Computed values

Q: What does HSE06 on r²SCAN geometries give for a Ga atom (with a share of the trapped electrons; neighbours O at 1.83, 1.99 and 1.99 Å; nearest metal Zn at 2.52 Å; 3.05 Å from the defect) at interstitial H (charge -1; as a hydroxyl; nearest metals Zn at 2.3 Å, Zn at 2.5 Å, Zn at 2.6 Å, Zn at 2.6 Å and Ga at 2.8 Å) in amorphous Ga-Zn-O with Ga:Zn = 1:1 (remark: such values missed their lab check; a learned potential made the glass; metals trap two of the electrons)?
A: The NQCC C_Q for Ga-71 is -27.7 MHz and the electric-field-gradient (EFG) asymmetry η is 0.37.

Task: estimate the r²SCAN + one-dimensional multiphonon theory with HSE06 coupling result for a W(i) center in alpha-aluminium oxide (net spin 1 μB at charge +1 and 0 μB at charge 0) (remark: the carrier changes its orbital on the way; other routes probably dominate; depends on where the coupling is taken; such values missed their lab check badly, and real capture can be far faster).
Answer: σn(T = 300 K) for direct multiphonon capture of an electron at a defect of charge +1 2.3e-16 cm²

Q: What does rev-vdW-DF2 give for the reaction Ni(Me-amd)2* → Ni(CH3NC(CH3)NCH2)(Me-amd)* + H* on Ni/Si-terminated NiSi(111) precovered with 7.8 Ni per nm² (1.54 nm² cell, Me-amd: N,N'-dimethylacetamidinate) (remark: the surface itself rearranges)?
A: The length of the breaking C-H bond in the transition state is 1.58 Å, the imaginary frequency of the transition state (magnitude, rigid slab) is 948 1/cm, the net Bader charge of the adsorbate at the transition state is -1.04 e and the zero-point energy contribution to the forward activation barrier is -0.12 eV.

Q: What does LAK on r²SCAN geometries give for a Ga atom (with a share of the trapped electrons; neighbours O at 1.82, 1.88 and 1.93 Å; nearest metal Ga at 2.44 Å; 5.41 Å from the defect) at interstitial H (charge -1; as a hydroxyl; nearest metals Ga at 2.4 Å, Zn at 2.5 Å, Zn at 2.7 Å, Ga at 3.2 Å and Ga at 3.2 Å) in amorphous Ga-Zn oxide (Ga:Zn = 2:1) (remark: such values missed their lab check; a learned potential made the glass; metals trap two of the electrons)?
A: The NQCC C_Q for Ga-71 is 16.3 MHz and the electric-field-gradient (EFG) asymmetry η is 0.80.

Q: What does LDA give for neodymium-doped tetragonal ZrO2 (space group P42/nmc) with Nd on 6.25% of its cation sites and compensating vacancies on 1.56% of its O sites (clamped to the polar phase's (001) plane at 0% biaxial strain, in its own lowest orientation, one quasi-random Zr30Nd2O63 cell) (remark: not checked against measurements)?
A: The min(apc, bpc, cpc) is 5.039 Å, the length of the middle pseudocubic axis is 5.056 Å and the longest pseudocubic lattice constant is 5.234 Å.

Q: What does ωB97X-D3(BJ) give for gaseous MoCl4(thf)2⁺ (doublet, cation of: tetrachlorobis(tetrahydrofuran)molybdenum)?
A: The stockholder (Hirshfeld) charge on Mo is 0.73 e, the Hirshfeld charge on each Cl atom is -0.14 e, the Hirshfeld charge on each tetrahydrofuran ligand is 0.40 e, the Hirshfeld spin population on the Mo atom is 0.77, the Hirshfeld spin population ρ_spin of each Cl is 0.04 and the Hirshfeld spin population on each tetrahydrofuran ligand is 0.01.

Q: What does RPBE//r²SCAN+rVV10 give for the reaction SiMe3(NMe2) → SiMe3* + NMe2* (dissociative adsorption) on clean Ru(0001) (1.01 nm² cell) (remark: not checked against measurements)?
A: The energy of reaction from isolated reactants to product, at the best site identified is 0.41 eV.

Task: estimate the transition-state theory on HSE06-D3(BJ)//r²SCAN+rVV10 result for the reaction Zn(C2H5)2(g) → ZnC2H5* + C2H5* (dissociative adsorption; ZnC2H5 goes to the Sb atom and C2H5 to the In atom) at two bonded surface atoms (bare In and bare Sb) on clean InSb(110) (1.80 nm² cell) (remark: r2SCAN+rVV10 missed its lab check on barriers).
Answer: log10(k/s⁻¹) from the adsorbed state at 300 °C 7.6, log10(k/s⁻¹) from the adsorbed state at 400 °C 8.3 and log10(k/s⁻¹) from the adsorbed state at 500 °C 8.8

Q: What does HSE06 ΔSCF on r²SCAN+rVV10 geometries give for a C atom (in C2H5; bonded to 2 H and C, and to Si of the surface) of reacted AlEt3 (split into C4H10AlF (with F from the slab, on F) and C2H5 (on Si)) on F-covered Si(100)-p(2×1) with all dimers doubly occupied (one F per dimer Si) (coverage 0.85 per nm²) (remark: its lab check passed, but had no case like this; other products may be lower)?
A: The binding energy Eb of the carbon 1s level with respect to the vacuum level of the surface without adsorbates (calibrated to one measured line) is 289.99 eV.

Q: What does r²SCAN+rVV10 give for an O vacancy with added 2 H near the interface of amorphous Al2O3 on SnO(001) (2.7 Å into the SnO from interface 1) (remark: one site in one model; includes a wider rearrangement of the stack; a lower state of another sort isn't counted; the passivant doesn't stay bonded at the defect; not checked against measurements)?
A: The binding energy of 2 H relative to free atoms (positive = bound), in charge state +2 before and after is 4.26 eV, the energy to remove 2 H atoms to the free-atom limit, Fermi level at the top of the SnO valence band is 4.57 eV, the binding energy vs. 2 free H atoms (bound if > 0), Fermi energy at the centre of the SnO gap is 4.57 eV and the energy gained on binding 2 isolated hydrogen atoms, Fermi level at the CBM of SnO is 4.57 eV.

Q: What does r2SCAN give for CdS (cadmium(II) sulfide) (F-43m) (in shear on (111) along [11-2], other stresses relaxed)?
A: The shear stress (true) at 42% applied shear strain is 2.15 GPa, the shear stress (true) at 43.5% applied shear strain is 2.15 GPa, the shear stress (true) at 45.5% applied shear strain is 2.14 GPa and the shear stress (true) at 49% applied shear strain is 1.85 GPa.

Task: estimate the HSE06 on r²SCAN geometries result for an O atom (bonded to 1 In, 1 Ga and 2 Zn; 2.89 Å from the defect) at an O vacancy (charge +2; the missing O was bonded to 1 In, 2 Ga and 1 Zn; nearest metals Zn at 2.2 Å, Ga at 2.3 Å, Ga at 2.4 Å, In at 2.5 Å and Zn at 3.4 Å) in amorphous In-Ga-Zn oxide (In:Ga:Zn = 3:1:2) (remark: such values missed their lab check; a learned potential made the glass).
Answer: NQCC C_Q for ¹⁷O -2.96 MHz